{"formula": "orthorhombic Ag2ZnSnS4 (silver zinc tin sulfide)", "sg": "Ama2", "xc": "WC", "formation energy [eV per atom]": -0.37}
{"formula": "tetragonal NbZnNO", "sg": "P4/nmm", "xc": "RPA@r2SCAN", "formation energy [eV per atom]": -0.69}
{"formula": "tetragonal Ti-Fe-Ni compound Ti2FeNi9", "sg": "P4/mmm", "xc": "optPBE-vdW", "remark": "doubtful: it includes the strain energy of another functional's geometry", "formation energy [eV per atom]": -0.32}
{"formula": "cubic Ru-Cu compound RuCu", "sg": "Pm-3m", "xc": "revTPSS", "remark": "doubtful: it includes the strain energy of another functional's geometry", "formation energy [eV per atom]": 0.46}
{"formula": "Ti4IrCo", "sg": "P4/mmm", "xc": "r2SCAN meta-GGA", "remark": "doubtful: it includes the strain energy of another functional's geometry", "formation energy [eV per atom]": -0.52}
{"formula": "Ba2CoKN", "sg": "P4/mmm", "xc": "PET-OMat-S (machine-learned potential)", "formation energy [eV per atom]": 0.14}
{"formula": "trigonal Mg-La-Ni-In compound MgLaNi2In2", "sg": "P-3m1", "xc": "vdW-DF-cx", "remark": "doubtful: it includes the strain energy of another functional's geometry", "formation energy [eV per atom]": -0.23}
{"formula": "rhombohedral InGa6As7 (indium gallium arsenide)", "sg": "R3", "xc": "MACE-MPA-0+D3(BJ) (machine-learned potential)", "formation energy [eV per atom]": -0.29}
{"formula": "trigonal Sn6Ge5Si", "sg": "P3m1", "xc": "HSE06 hybrid DFT", "remark": "doubtful: it includes the strain energy of another functional's geometry", "formation energy [eV per atom]": 0.13}
{"formula": "tetragonal Ta-W-Ru compound TaW4Ru4", "sg": "I4/mmm", "xc": "DFT (PBEsol)", "formation energy [eV per atom]": 0.14}
{"formula": "tetragonal NaInGeS4", "sg": "I-4", "xc": "DFT (PBEsol)", "formation energy [eV per atom]": -0.65}
{"formula": "tetragonal Mn-Ni compound MnNi7", "sg": "I4/mmm", "xc": "PET-OMat-S (machine-learned potential)", "formation energy [eV per atom]": -0.06}
{"formula": "monoclinic CoPd2PtGe8 (cobalt palladium platinum germanide)", "sg": "C2", "xc": "AM05", "remark": "doubtful: it includes the strain energy of another functional's geometry", "formation energy [eV per atom]": -0.29}
{"formula": "triclinic Cd6TeSe5", "sg": "P1", "xc": "DFT (PBEsol)", "formation energy [eV per atom]": -0.45}
{"formula": "Ga4N2PSb", "sg": "Amm2", "xc": "HSE06 hybrid DFT", "remark": "doubtful: it includes the strain energy of another functional's geometry", "formation energy [eV per atom]": -0.02}
{"formula": "monoclinic Sr2MgNbO6 (strontium magnesium niobium oxide)", "sg": "C2/m", "xc": "DFT (PBEsol)", "formation energy [eV per atom]": -2.78}